Calculated properties

When rock-salt BaO (space group Fm-3m) (ion: Cu, by: interstitial, directions: 1) is calculated with a search for hops corrected in HSE06 (with a learned potential, which alone relaxed some or all structures) (remark: here with no correction for the supercell's size), the HSE06 migration barrier of interstitial Cu along the lowest-energy path is 0.469 eV. We ran a search for hops corrected in HSE06 (with a learned potential, which alone relaxed some or all structures) on Ga4Sb2O9 (space group Pbam) and found that its HSE06 migration barrier of interstitial Cu along the lowest-energy path is 1.138 eV. We ran HSE06 (on a learned potential's structures, which DFT didn't relax again where its forces were small, with any size correction from that potential's own relaxations, and in HSE06's lattice) on Ca2Al2O5 (space group Ima2) (remark: here with no correction for the supercell's size) and found that its HSE06 migration barrier of interstitial Cu along the lowest-energy path is 0.456 eV. We ran a search for hops corrected in HSE06 (with a learned potential, which alone relaxed some or all structures) on garnet-type Ca3In2Ge3O12 and found that its HSE06 migration barrier of interstitial Cu along the lowest-energy path is 0.692 eV. We ran HSE06 (on a learned potential's structures, which DFT didn't relax again where its forces were small, with any size correction from that potential's own relaxations, and in HSE06's lattice) on NbVO4 (space group Pbcn, no. 60) (remark: here with no correction for the supercell's size) and found that its HSE06 migration barrier of interstitial Cu along the lowest-energy path is 0.774 eV. We ran a search for hops corrected in HSE06 (with a learned potential, which alone relaxed some or all structures) on RbK2ScV2O8 (space group P-3m1, no. 164) and found that its HSE06 migration barrier of interstitial Cu along the lowest-energy path is 0.598 eV. When trirutile CoTa2O6 is calculated with HSE06 (on a learned potential's structures, which DFT didn't relax again where its forces were small, with any size correction from that potential's own relaxations, and in HSE06's lattice), the HSE06 migration barrier of interstitial Cu along the lowest-energy path is 0.656 eV. We ran HSE06 (on a learned potential's structures, which DFT didn't relax again where its forces were small, with any size correction from that potential's own relaxations, and in HSE06's lattice) on Mg2Ti3O8 (space group P63mc, no. 186) and found that its HSE06 migration barrier of interstitial Cu along the lowest-energy path is 1.412 eV. We ran HSE06 (on a learned potential's structures, which DFT didn't relax again where its forces were small, with any size correction from that potential's own relaxations, and in HSE06's lattice) on SnV4O12 (space group C2, no. 5) and found that its HSE06 migration barrier of interstitial Cu along the lowest-energy path is 0.944 eV. When BaMg2(PO4)2 (space group I41/acd) is calculated with a search for hops corrected in HSE06 (with a learned potential, which alone relaxed some or all structures) (remark: here with no correction for the supercell's size), the HSE06 migration barrier of interstitial Cu along the lowest-energy path is 0.948 eV. When NiMnSc2O6 (space group P21/c, no. 14) is calculated with a search for hops corrected in HSE06 (with a learned potential, which alone relaxed some or all structures), the HSE06 migration barrier of interstitial Cu along the lowest-energy path is 0.9 eV. We ran HSE06 (on a learned potential's structures, which DFT didn't relax again where its forces were small, with any size correction from that potential's own relaxations, and in HSE06's lattice) on GeSiO4 (space group I-4, no. 82) and found that its HSE06 migration barrier of interstitial Cu along the lowest-energy path is 0.195 eV. When Mg6ZnMnO8 (space group P4/mmm, no. 123) is calculated with HSE06 (on a learned potential's structures, which DFT didn't relax again where its forces were small, with any size correction from that potential's own relaxations, and in HSE06's lattice) (remark: here with no correction for the supercell's size), the HSE06 migration barrier of interstitial Cu along the lowest-energy path is 0.575 eV. When spinel ZnGa2O4 (space group Fd-3m) is calculated with a search for hops corrected in HSE06 (with a learned potential, which alone relaxed some or all structures) (remark: here with no correction for the supercell's size), the HSE06 migration barrier of interstitial Cu along the lowest-energy path is 0.224 eV. We ran a search for hops corrected in HSE06 (with a learned potential, which alone relaxed some or all structures) on sarcopside-type Ni3(PO4)2 (ion: Cu, by: interstitial, directions: 1) and found that its HSE06 migration barrier of interstitial Cu along the lowest-energy path is 2.18 eV. We ran HSE06 (on a learned potential's structures, which DFT didn't relax again where its forces were small, with any size correction from that potential's own relaxations, and in HSE06's lattice) on wurtzite GaN (space group P63mc) and found that its HSE06 migration barrier of interstitial Cu along the lowest-energy path is 0.757 eV.